When the reaction HCOOH* → HCOO* + H* on Mo(110) precovered with 10.7 O per nm² (1.12 nm² cell) is calculated with optB88-vdW//rev-vdW-DF2 (remark: the same calculation in rev-vdW-DF2 missed its lab check on clean surfaces' barriers; the layer has a lower arrangement that the search missed; counts from the reactant's rearranged layer; the top may be too high, as its layer is in a higher form than the reactant's; any barrier to entering the layer is left out), the ETS relative to the gas-phase reactant is -0.15 eV. We ran rev-vdW-DF2 on the reaction Ru(acac)2(CO)2* → Ru(CH3C(O)CHC(CH2)O)(acac)(CO)2* + H* on Ru(0001) precovered with 5.0 H per nm² (1.59 nm² cell, acac: acetylacetonate) (remark: this method missed its lab check on clean surfaces' barriers; the search may have missed a lower arrangement of the layer; any barrier to entering the layer is left out) and found that its ETS relative to the gas-phase reactant is -2.67 eV.